First-principles data

Within r²SCAN, Sc4GeTeSe2 in P2/m is found to have an abs. cross section per particle volume (small sphere in water, 400–700 nm) of 18 μm²/μm³ and an abs. cross section per particle volume (small sphere in water, 700–1350 nm) of 11 μm²/μm³.

Within r²SCAN, Rh2In in Pnma is found to have an abs. cross section per particle volume (small sphere in water, 400–700 nm) of 16 μm²/μm³ and an abs. cross section per particle volume (small sphere in water, 700–1350 nm) of 3.2 μm²/μm³.

Within r²SCAN, Ca2Pt4Ge3Bi in P-4m2 is found to have an abs. cross section per particle volume (small sphere in water, 400–700 nm) of 27 μm²/μm³ and an abs. cross section per particle volume (small sphere in water, 700–1350 nm) of 5.4 μm²/μm³.

Within r²SCAN, ScHfZr2 in R3m is found to have an abs. cross section per particle volume (small sphere in water, 400–700 nm) of 16 μm²/μm³ and an abs. cross section per particle volume (small sphere in water, 700–1350 nm) of 4.9 μm²/μm³.

Within r²SCAN, Pt3Au in Pm-3m is found to have an abs. cross section per particle volume (small sphere in water, 400–700 nm) of 15 μm²/μm³ and an abs. cross section per particle volume (small sphere in water, 700–1350 nm) of 2.6 μm²/μm³.

Within r²SCAN, La5Ni5Cu2 in C2/m is found to have an abs. cross section per particle volume (small sphere in water, 400–700 nm) of 15 μm²/μm³ and an abs. cross section per particle volume (small sphere in water, 700–1350 nm) of 5.3 μm²/μm³.

Within r²SCAN, CaPdSi in P213 is found to have an abs. cross section per particle volume (small sphere in water, 400–700 nm) of 19 μm²/μm³ and an abs. cross section per particle volume (small sphere in water, 700–1350 nm) of 6.0 μm²/μm³.

Ca2IrCuAl4 in Amm2 was studied in r²SCAN, where its abs. cross section per particle volume (small sphere in water, 400–700 nm) equals 21 μm²/μm³ and its abs. cross section per particle volume (small sphere in water, 700–1350 nm) equals 6.0 μm²/μm³.